trigonal Tl2Ga2Se3Te in P3m1, trigonal, -1.2% [11-20] uniaxial strain by PBE+D3(BJ) -> mean transverse strain 0.367 %
hexagonal TiSiC2 in P63mc, hexagonal, +1.5% [0001] uniaxial strain by LAK -> energy relative to the unstrained cell 2.717 meV/atom, uniaxial stress, positive in tension 5.005 GPa
L11 CoPt in R-3m, rhombohedral by PBEsol -> density 16.18 g/cm³, mean distance to the nearest neighbour 2.620 Å, lattice constant a 2.664 Å, lattice constant c 12.73 Å, mean distance from the Co site to its 12 nearest neighbours 2.642 Å [experiment: CoPt (P4/mmm): density 15.5 g/cm³ (permanent magnet grade)]
rhombohedral BeCd3S3Se in R3m, rhombohedral by RPBE -> mean electron effective mass 0.15 electron masses